DFT results

adsorbed SiHCl2 on NiSi(111) (mixed Ni/Si termination, Cl precoverage 6.9 nm⁻²), 1.16 nm² cell
functional: rev-vdW-DF2
q_Bader(ads): -0.15 e
adsorbate-induced work function change: -0.01 eV
maximum harmonic vibrational wavenumber of the adsorbate: 1432 1/cm

Hf(cyclo[CCHCHCHCH])CpCl2 adsorbed on Si-terminated HfSi(210) (axes b < c < a)
functional: rev-vdW-DF2
remark: an adsorbate's ring lies on the surface, and has nearly left its metal
q_Bader(ads): -1.05 e
work function change upon adsorption at one adsorbate per 2.14 nm²: -0.35 eV
maximum harmonic vibrational wavenumber of the adsorbate: 3162 1/cm

Co(CH3CH(CH3)NC(CH2)NCH(CH3)CH3)(iPr-amd) adsorbed on Co/Si-terminated CoSi2(110), iPr-amd: N,N'-diisopropylacetamidinate
functional: rev-vdW-DF2
q_Bader(ads): -0.91 e
work function change upon adsorption at one adsorbate per 1.62 nm²: -1.21 eV
maximum harmonic vibrational wavenumber of the adsorbate: 3062 1/cm

CF3C(O)CC(CF3)O adsorbed on Al/Cu-terminated η2-CuAl(001) (axes b < c < a)
functional: rev-vdW-DF2
q_Bader(ads): -1.96 e
work function change upon adsorption at one adsorbate per 1.48 nm²: 0.68 eV
maximum harmonic vibrational wavenumber of the adsorbate: 1589 1/cm

CO-precovered (7.8 nm⁻²), Si-terminated NiSi2(111) with adsorbed SiH3SiHSiH3, 1.15 nm² cell
functional: rev-vdW-DF2
remark: the surface itself rearranges; an adsorbed state may be short-lived; the layer has a lower arrangement that the search missed; the layer is metastable
q_Bader(ads): 0.17 e
adsorbate-induced work function change: -0.11 eV
maximum harmonic vibrational wavenumber of the adsorbate: 2187 1/cm

SiH(CH3)3 on O-precovered Mo(110) (10.7 O/nm²), 1.12 nm² cell
functional: rev-vdW-DF2
remark: the layer has a lower arrangement that the search missed
q_Bader(ads): 0.15 e
adsorbate-induced work function change: -1.03 eV
maximum harmonic vibrational wavenumber of the adsorbate: 3036 1/cm

Sn(NMe2)4 adsorbed on bare θ-TaN(0001), ending in Ta, coverage 1.12 per nm², intact
functional: r2SCAN+rVV10
remark: the surface is metastable, as it has a lower form; at best metastable, as a reacted form is lower in r2SCAN+rVV10
total Bader charge summed over the adsorbate atoms, net of nuclear charge: -0.07 e
work function shift upon adsorption: -1.57 eV

hydroxylated monoclinic ZrO2(001) (7.5 bridging OH per nm²) with adsorbed NH2, coverage 0.93 per nm², intact
functional: r2SCAN+rVV10
total Bader charge summed over the adsorbate atoms, net of nuclear charge: -0.05 e
adsorption-induced vacuum level shift: -0.50 eV
absolute Hirshfeld spin moment of the adsorbate: 0.79 μB

atomic H adsorbed on Al-terminated γ-TiAl(110) precovered with 17.5 F per nm², 1.37 nm² cell
functional: rev-vdW-DF2
remark: the surface itself rearranges; the layer has a lower arrangement that the search missed; the search may have missed a lower arrangement of the layer; may include a further rebuilding of the surface
q_Bader(ads): -0.81 e
adsorbate-induced work function change: -0.02 eV
maximum harmonic vibrational wavenumber of the adsorbate: 1260 1/cm

SiH2Cl2 adsorbed on Ru/Si-terminated CsCl-type RuSi(110) precovered with 2.1 tmm per nm², 0.97 nm² cell, tmm: trimethylenemethane
functional: rev-vdW-DF2
remark: the surface itself rearranges; the layer rearranges into a higher form than its reference, and a lower one may exist; an adsorbed state may be short-lived; it may split as it lands
q_Bader(ads): -0.13 e
adsorbate-induced work function change: 0.37 eV
maximum harmonic vibrational wavenumber of the adsorbate: 1761 1/cm

Rh(C2H4)2Cp adsorbed on Rh(211) precovered with 7.9 O per nm², 1.78 nm² cell
functional: rev-vdW-DF2
q_Bader(ads): 0.37 e
adsorbate-induced work function change: -0.60 eV
maximum harmonic vibrational wavenumber of the adsorbate: 3126 1/cm

HCOOH on CO/Ir(111) at a precoverage of 7.8 CO/nm², 1.03 nm² cell
functional: rev-vdW-DF2
q_Bader(ads): 0.03 e
adsorbate-induced work function change: -0.46 eV
maximum harmonic vibrational wavenumber of the adsorbate: 3021 1/cm